| crystal | case | theory | remark | result |
|---|---|---|---|---|
| α-cristobalite SiO2(101) at a single-silanol coverage of 4.9 groups/nm² | etch step (*CH2)(*O)2SiF + CH3F(g) → (*CH2)(*O)SiF2 + *OCH3 (CH3F breaking the Si-O back bond; CH2 in place of one of the site's O neighbours), 1.63 nm² slab model | r2SCAN+rVV10 | this method missed its lab check on barriers; a lower path may exist | activation barrier (from the adsorbed state) 3.32 eV; transition-state energy (relative to the separated reactants) 2.88 eV; reverse barrier 2.08 eV |
| Ge(100)-(2×1), with one H on each dimer atom | etch step (*Ge)2(*GeH)Ge• + COF2(g) → (*Ge)2(*GeH)GeF + COF(g) (the dangling bond taking F from COF2), 1.28 nm² cell | r2SCAN+rVV10 | this method missed its lab check on barriers; semilocal DFT tends to lower or remove radicals' barriers | activation barrier (from the adsorbed state) 1.20 eV; transition-state energy (relative to the separated reactants) 0.97 eV; reverse barrier (from the adsorbed products) 0.84 eV; overall barrier (largest rise from any state to a later one, desorption included) 1.20 eV |